* amorphous InGaZnO4, O atom (bonded to 3 In; 3.17 Å from the defect) at an O vacancy (charge 0; the missing O was bonded to 2 In and 1 Ga; nearest metals Ga at 1.7 Å, In at 1.9 Å, In at 2.7 Å, In at 3.5 Å and In at 3.6 Å): LAK on r2SCAN geometries (remark: such values missed their lab check; a learned potential made the glass) NQCC C_Q for ¹⁷O 5.05 MHz